DFT results

When Ca diffusion by exchange with a vacancy in OsAl in Pm3̄m (replacing osmium, with an osmium-site vacancy as its partner) is calculated with RPBE on r2SCAN geometries (remark: not checked against measurements), the impurity–vacancy binding energy (positive if attractive) is 0.40 eV.
We ran PBEsol ΔSCF on HSE06 geometries on an O atom (bonded to 2 Si at 1.60 to 1.71 Å with an angle of 140°; 3.0 Å from the defect's centre; 1.8 Å into the amorphous SiO2 from the interface) at interstitial O (charge -1; spin moment 1 μB; 4.1 Å into the amorphous SiO2 from the interface) in a stack of SiO2 on Si(001) under 1.5% biaxial compression (remark: atoms' shifts narrowly missed their lab check; one small model of the interface; includes a wider rearrangement of the stack; atoms move off their sites; a lower structure may be missing) and found that its total minus initial-state O 1s BE shift, both measured from the mean line inside the amorphous SiO₂ with the defect absent is -1.02 eV.
When the band of the O-H stretch of hydrogen-bonded OH bonded to Ti (the higher in wavenumber of 2 such; one mode per cell) on anatase-phase TiO₂(001) with 4.7 monodentate OH per nm² (cell area 1.3 nm²) is calculated with rev-vdW-DF2 (remark: not checked against measurements; the real surface's full reconstruction is left out), the IR intensity per cell from the dynamic dipole normal to the surface is 9.9 km/mol.
We ran r2SCAN+rVV10 on a C atom (bonded to H and 2 C, and to 3 W of the surface) of intact adsorbed (benzene)(1,3-cyclohexadiene)ruthenium on clean (110) surface of tungsten (adsorbate coverage of 0.88 per nm²) (remark: partly dissociated, with a bond stretched by over 18%) and found that its r(C-H) is 1.11 angstrom, its smallest bond length d(C–C) is 1.49 angstrom, its longest C-C bond distance is 1.52 angstrom, its d_min(C_ads–W_surf) is 2.32 angstrom, its longest C–W bond length to the surface is 2.70 angstrom and its vertical position with respect to the top non-H surface atom prior to adsorption is 1.9 angstrom.
When a vacancy of O next to a vacancy of O in beta-Ga2O3 in C2/m (charge +1, spin 1/2, on the O site with 3 Ga at a mean 1.91 Å and the O site with 3 Ga at a mean 1.87 Å, about C1 symmetry, nucleus: Ga with 5 O at 1.90 to 2.03 Å, 3.42 Å from the atom with the most spin) is calculated with r2SCAN on HSE06 geometries (remark: this charge is never the stable one; the isotropic part lacks core polarization; in a test radical the isotropic part was over 25% off the all-electron value), the A_iso(⁶⁹Ga) is 52.7 MHz and the dipolar hyperfine coupling T(⁶⁹Ga) (A∥ = A_iso + 2T) is 5.02 MHz.
We ran r2SCAN meta-GGA on Pd on the Ti site in titanium(IV) carbide (TiC) in Fm3̄m and found that its q_Bader(Pd) is 0.53 e, its Pd magnetic moment is 0 μ_B and its shortest palladium-carbon distance is 2.20 angstrom.
We ran rev-vdW-DF2//r2SCAN+rVV10 on the reaction O-H* + O-Hf(OtBu)3* → (O)2Hf(OtBu)2* + tBuOH (later ligand exchange; following O-H* + Hf(OtBu)4 → O-Hf(OtBu)3* + tBuOH; the grafted Hf is bonded to two O of the surface) on hydroxylated monoclinic HfO₂(1̄11) with 2.3 terminal and 2.3 bridging OH/nm² (1.31 nm² surface cell) (remark: not checked against measurements; may be largely strain; other bonds change too) and found that its reaction energy to the separated products is 1.92 eV and its E_des (product) is 0.70 eV.
When the dissociation of adsorbed AlH(CH₃)₂ into adsorbed AlH(CH₃) and CH₃ on Al-terminated RuAl(100) with 13.0 preadsorbed F atoms per nm² (surface cell area 1.07 nm²) is calculated with harmonic transition-state theory on rev-vdW-DF2 (remark: this method missed its lab check on clean surfaces' barriers; the surface itself rearranges; the barrier may be too high, as the path starts above the reactants' lowest state; the saddle has no imaginary mode on a rigid slab; the layer rearranges into a higher form than its reference, and a lower one may exist; the saddle is mainly another motion than the bond's breaking), the log10 of the forward rate coefficient in s⁻¹ at 200 °C is -1.9, the log10 of the forward rate coefficient in s⁻¹ at 300 °C is 0.3 and the log10 of the forward rate coefficient in s⁻¹ at 400 °C is 1.8.
We ran r2SCAN meta-GGA on an O atom (bonded to 3 In at 2.01 to 2.18 Å) in a-In–Ga–Zn–O with cation ratio In:Ga:Zn = 2:1:1 (no defects, quench #8) (remark: such values missed their lab check; a learned potential made the glass) and found that its oxygen-17 quadrupolar coupling C_Q is 4.30 MHz and its asymmetry parameter η of the electric field gradient tensor is 0.58.
We ran RPBE//r2SCAN+rVV10 on the reaction SiH2Cl* → SiH2* + Cl* (further dissociation; following SiH2Cl2 → SiH2Cl* + Cl*; the grafted Si is bonded to three Co of the surface) on adsorbate-free Co(0001) (0.84 nm² surface cell) (remark: not checked against measurements) and found that its activation energy E_a is 0.35 eV and its reverse barrier is 0.27 eV.
When the reaction ZrF* → Zr* + F* on Si-terminated ZrSi2(021) (axes c < a < b) is calculated with r2SCAN+rVV10//rev-vdW-DF2 (remark: this method puts whole depositions too far uphill), the surface reaction energy ΔE, each adsorbate in its own cell is 0.84 eV.
We ran r2SCAN meta-GGA on an In atom (bonded to 5 O; 2.66 Å from the defect) at interstitial H (charge -1; as a hydroxyl; nearest metals In at 2.6 Å, In at 2.7 Å, In at 2.8 Å, In at 2.8 Å and In at 2.9 Å) in amorphous In2O3 (remark: such values missed their lab check, which had only other elements; a learned potential made the glass; metals trap two of the electrons, and in HSE06 such forms are almost never as stable as charge +1; includes a lasting rearrangement of the glass; the sign means little, as η is near 1) and found that its quadrupole coupling constant C_Q of ¹¹⁵In is 333 MHz and its asymmetry parameter η of the electric field gradient tensor is 0.95.